At the PBEsol level, (Zn, Zr) co-doped layered hexagonal Al$_{0.75}$Sc$_{0.25}$N with 4.17% Zn and 4.17% Zr on the cation sites, layers held flat (zero stress, one Al$_{32}$Sc$_{12}$Zr$_{2}$Zn$_{2}$N$_{48}$ special quasirandom structure (SQS)) (remark: not checked against measurements) shows a unit-cell edge length a of 3.425 Å and a c lattice parameter of 4.290 Å.

According to LDA, Zn/Sb co-substituted rutile TiO$_{2}$ (2 Zn and 4 Sb per 12 f.u., each replacing one Ti) (lowest arrangement found, stress-free, space group Cmmm, the ideal rutile cell's axes a ≤ b) (remark: not checked against measurements) has a unit-cell edge length a of 4.600 Å, a cell length b of 4.600 Å, a unit cell parameter c of 3.016 Å and a V/f.u. of 31.90 Å³.

According to LDA, rock-salt SrO with 4 Ba for Sr in 16 formula units (one quasi-random cell, stress-free, space group P1, pseudocubic axes a ≤ b ≤ c) (remark: not checked against measurements) has a unit-cell edge length a of 5.166 Å, a cell length b of 5.167 Å, a unit cell parameter c of 5.169 Å, a V/f.u. of 34.49 Å³ and a maximum angular distortion of the unit cell from 90° of 0.2 °.

At the PBEsol level, Sr-substituted wurtzite Zn$_{0.67}$Mg$_{0.33}$O (16.7% cation-site substitution) (zero stress, one Zn$_{24}$Mg$_{16}$Sr$_{8}$O$_{48}$ special quasirandom structure (SQS)) (remark: not checked against measurements) shows a unit-cell edge length a of 3.370 Å and a c lattice parameter of 5.255 Å.

According to r²SCAN+rVV10, Mg-substituted BeO in the zinc blende structure, with a Mg cation site fraction of 16.7% (zero stress, one Be$_{40}$Mg$_{8}$O$_{48}$ special quasirandom structure (SQS)) (remark: not checked against measurements) has a unit-cell edge length a of 3.921 Å.

At the r²SCAN+rVV10 level, a perovskite cell of 8 BaZrO$_{3}$ units with 2 of its zirconium atoms replaced by tin (one special quasirandom structure relaxed to zero stress, space group P4/mmm, pseudocubic a ≤ b ≤ c) (remark: not checked against measurements; its symmetry isn't settled) shows a unit-cell edge length a of 4.172 Å, a cell length b of 4.172 Å, a unit cell parameter c of 4.185 Å, a V/f.u. of 72.84 Å³ and an average cation–anion–cation bond angle between linked octahedra of 180.0 °.

At the r²SCAN+rVV10 level, polar orthorhombic (Pca21) HfO2 with Al on 9.38% of the cation sites and V on 9.38% of the cation sites (stress-free, one quasi-random Hf26Al3V3O64 cell) (remark: not checked against measurements) shows a unit-cell edge length a of 5.264 Å, a b-axis length of 4.954 Å and a c lattice parameter of 5.010 Å.

According to r²SCAN+rVV10, (Sr, Si) co-doped layered hexagonal GaN with 8.33% Sr and 8.33% Si on the cation sites, layers held flat (zero stress, one Ga$_{40}$Sr$_{4}$Si$_{4}$N$_{48}$ special quasirandom structure (SQS)) (remark: not checked against measurements) has a unit-cell edge length a of 3.385 Å and a c lattice parameter of 4.640 Å.

According to PBEsol, layered hexagonal (held flat) GaN with Sr on 16.7% of the cation sites and Sn on 16.7% of the cation sites (stress-free, one quasi-random Ga32Sr8Sn8N48 cell) (remark: not checked against measurements) has a unit-cell edge length a of 3.521 Å and a c lattice parameter of 4.872 Å.

At the LDA level, rock salt Zn0.67Mg0.33O with Be on 4.17% of the cation sites (stress-free, one quasi-random Zn30Mg16Be2O48 cell) (remark: not checked against measurements) shows a unit-cell edge length a of 4.190 Å.

At the r²SCAN+rVV10 level, Zn-substituted rocksalt CaO (4 Zn_Ca per 16-f.u. cell) (one SQS realization, zero-stress geometry, s.g. P1, a ≤ b ≤ c in pseudocubic notation) (remark: not checked against measurements; functionals give different space groups) shows a unit-cell edge length a of 4.636 Å, a cell length b of 4.643 Å, a unit cell parameter c of 4.692 Å, a V/f.u. of 25.25 Å³ and a maximum angular distortion of the unit cell from 90° of 0.1 °.

According to r²SCAN+rVV10, zb-ZnO:Y with Y on 4.17% of cation sites and compensating cation vacancies on 2.08% (zero stress, one Zn$_{45}$Y$_{2}$O$_{48}$ special quasirandom structure (SQS)) (remark: not checked against measurements) has a unit-cell edge length a of 4.547 Å.

At the PBEsol level, rock salt ZnO with Na on 25% of the cation sites and Y on 25% of the cation sites (stress-free, one quasi-random Zn24Na12Y12O48 cell) (remark: not checked against measurements) shows a unit-cell edge length a of 4.544 Å.

At the PBEsol level, zinc blende BeO with Mg on 41.7% of the cation sites (stress-free, one quasi-random Be28Mg20O48 cell) (remark: not checked against measurements) shows a unit-cell edge length a of 4.120 Å.

According to r²SCAN+rVV10, zinc blende GaN with Mg on 12.5% of the cation sites and Mo on 4.17% of the cation sites (stress-free, one quasi-random Ga40Mg6Mo2N48 cell) (remark: not checked against measurements) has a unit-cell edge length a of 4.530 Å.

At the r2SCAN level, zb-GaN:Zn,Sn with Zn on 8.33% and Sn on 8.33% of cation sites (zero stress, one Ga$_{40}$Zn$_{4}$Sn$_{4}$N$_{48}$ special quasirandom structure (SQS)) (remark: not checked against measurements) shows a unit-cell edge length a of 4.544 Å.

According to LDA, wurtzite GaN co-doped with Be (25% of cation sites) and Zr (25% of cation sites) (zero stress, one Ga$_{24}$Be$_{12}$Zr$_{12}$N$_{48}$ special quasirandom structure (SQS)) (remark: not checked against measurements) has a unit-cell edge length a of 3.203 Å and a c lattice parameter of 4.953 Å.

At the r²SCAN+rVV10 level, layered hexagonal (held flat) ZnO with Al on 12.5% of the cation sites and compensating vacancies on 6.25% of the cation sites (stress-free, one quasi-random Zn39Al6O48 cell) shows a unit-cell edge length a of 3.383 Å and a c lattice parameter of 4.387 Å.

At the r²SCAN+rVV10 level, polar orthorhombic (Pca21) HfO$_{2}$ with Y on 6.25% of the cation sites and P on 6.25% of the cation sites (zero stress, one Hf$_{28}$Y$_{2}$P$_{2}$O$_{64}$ special quasirandom structure (SQS)) (remark: not checked against measurements) shows a unit-cell edge length a of 5.269 Å, a b-axis length of 5.059 Å and a c lattice parameter of 5.089 Å.

At the r2SCAN level, (Zn, Ti) co-doped layered hexagonal GaN with 8.33% Zn and 8.33% Ti on the cation sites, layers held flat (epitaxially strained to the (0001) plane of the wurtzite phase at +2% biaxial strain, single Ga$_{40}$Zn$_{4}$Ti$_{4}$N$_{48}$ SQS) (remark: not checked against measurements) shows a unit-cell edge length a of 3.267 Å and a c lattice parameter of 4.831 Å.

At the LDA level, polar orthorhombic (Pca21) ZrO$_{2}$ with Eu on 12.5% of the cation sites and compensating vacancies on 3.12% of the O sites (zero stress, one Zr$_{28}$Eu$_{4}$O$_{62}$ special quasirandom structure (SQS)) (remark: not checked against measurements; a more distorted form of the stress-free polar phase is lower) shows a unit-cell edge length a of 5.229 Å, a b-axis length of 5.068 Å and a c lattice parameter of 5.120 Å.

At the LDA level, polar orthorhombic (Pca21) Hf$_{0.75}$Zr$_{0.25}$O$_{2}$ with Ca on 3.12% of the cation sites and compensating vacancies on 1.56% of the O sites (zero stress, one Hf$_{23}$Zr$_{8}$CaO$_{63}$ special quasirandom structure (SQS)) (remark: not checked against measurements) shows a unit-cell edge length a of 5.193 Å, a b-axis length of 4.990 Å and a c lattice parameter of 5.025 Å.

According to LDA, a rutile TiO$_{2}$ supercell (8 formula units) containing 1 oxygen vacancy and 2 Ga substituting for Ti (most stable configuration found, (101)-oriented film pseudomorphic on IrO$_{2}$, P1 symmetry, axes of the ideal rutile cell) (remark: not checked against measurements; for one orientation of the dopants; the film keeps a shear from its dopants' order) has a unit-cell edge length a of 4.592 Å, a cell length b of 4.440 Å and a unit cell parameter c of 2.957 Å.

At the r2SCAN level, zinc blende AlN with P on 2.08% of the anion sites (stress-free, Al48PN47 cell) (remark: not checked against measurements) shows a unit-cell edge length a of 4.393 Å.

At the PBEsol level, polar orthorhombic (Pca21) Hf$_{0.5}$Zr$_{0.5}$O$_{2}$ with La on 12.5% of the cation sites and Mo on 6.25% of the cation sites (zero stress, one Hf$_{13}$Zr$_{13}$La$_{4}$Mo$_{2}$O$_{64}$ special quasirandom structure (SQS)) (remark: not checked against measurements) shows a unit-cell edge length a of 5.324 Å, a b-axis length of 5.117 Å and a c lattice parameter of 5.135 Å.

According to PBEsol, layered hexagonal (held flat) AlN with Mg on 25% of the cation sites and Hf on 25% of the cation sites, with the dopants filling adjacent basal planes in turn (relaxed lattice, Al$_{24}$Mg$_{12}$Hf$_{12}$N$_{48}$ simulation cell) (remark: not checked against measurements) has a unit-cell edge length a of 3.539 Å and a c lattice parameter of 4.243 Å.

According to r²SCAN+rVV10, zinc-blende Al$_{0.75}$Sc$_{0.25}$N co-doped with 8.33% Si on the cation sublattice and 8.33% C on the anion sublattice (zero stress, one Al$_{32}$Sc$_{12}$Si$_{4}$C$_{4}$N$_{44}$ special quasirandom structure (SQS)) (remark: not checked against measurements) has a unit-cell edge length a of 4.489 Å.

At the r²SCAN+rVV10 level, (Ca, Zr) co-doped layered hexagonal AlN with 16.7% Ca and 16.7% Zr on the cation sites, layers held flat (epitaxially strained to the (0001) plane of the wurtzite phase at -1% biaxial strain, single Al$_{32}$Ca$_{8}$Zr$_{8}$N$_{48}$ SQS) (remark: not checked against measurements) shows a unit-cell edge length a of 3.273 Å and a c lattice parameter of 4.752 Å.

At the r2SCAN level, polar orthorhombic (Pca21) HfO$_{2}$ with Sr on 6.25% of the cation sites and Ta on 12.5% of the cation sites (zero stress, one Hf$_{26}$Ta$_{4}$Sr$_{2}$O$_{64}$ special quasirandom structure (SQS)) (remark: not checked against measurements) shows a unit-cell edge length a of 5.269 Å, a b-axis length of 5.044 Å and a c lattice parameter of 5.103 Å.

At the r²SCAN+rVV10 level, (Sr, Hf) co-doped layered hexagonal AlN with 12.5% Sr and 12.5% Hf on the cation sites, layers held flat (zero stress, one Al$_{36}$Sr$_{6}$Hf$_{6}$N$_{48}$ special quasirandom structure (SQS)) (remark: not checked against measurements) shows a unit-cell edge length a of 3.512 Å and a c lattice parameter of 4.291 Å.

At the LDA level, NaCl-type ZnO with 25% Na and 25% Sc substitution on the cation sublattice (zero stress, one Zn$_{24}$Na$_{12}$Sc$_{12}$O$_{48}$ special quasirandom structure (SQS)) (remark: not checked against measurements) shows a unit-cell edge length a of 4.324 Å.

According to PBEsol, Nd-substituted AlN in the zinc blende structure, with a Nd cation site fraction of 4.17% (zero stress, one Al$_{46}$Nd$_{2}$N$_{48}$ special quasirandom structure (SQS)) (remark: not checked against measurements) has a unit-cell edge length a of 4.420 Å.